Calculated properties

glassy In0.73Zn0.17Ga0.1O1.415 / r²SCAN with HSE06's shift (remark: a learned potential made the glass) / refractive index at 633 nm 2.126
glassy Si0.82Al0.1Y0.08O1.91 / r²SCAN+rVV10 (remark: a learned potential made the glass) / density 2.525 g/cm³ / Young's modulus 72.3 GPa / mean coordination of the cations 4.17 / mean bond length 1.719 Å / formation energy -3.04 eV/atom